Q: What does DFT-r2SCAN give for the (02-21) surface of Ti3Co4Zn (R-3m)?
A: The surface formation energy is 2.66 J m-2.